DFT results

r2SCAN+rVV10 run on Sb₂Se₂S (space group P3̄m1) finished: net moment = 0.00 μB/atom
r2SCANh run on CaMgTe₂ (space group R3̄m) finished: volume = 29.2 Å³/atom
r2SCAN+rVV10 run on Sb₂B₃N₃Te₂Br₂ (space group P321) finished: shear modulus = 24 GPa, Young's modulus = 62 GPa
DFT (r2SCAN) run on MgMn4AlB4 (space group Pmmm) finished: net moment = 0.00 μB/atom
DFT (r2SCAN) run on Mg3Mo (space group P4/nmm) finished: energy of formation = 0.03 eV/atom
DFT (r2SCAN) run on Cu₂O(SeO₄) (space group Fddd) finished: energy of formation = -0.64 eV/atom
DFT (r2SCAN) run on CsLiMgH₄ (space group R3m) finished: net moment = 0.00 μB/atom
DFT (r2SCAN) run on Si₃BN₅ (space group P3) finished: energy of formation = -1.16 eV/atom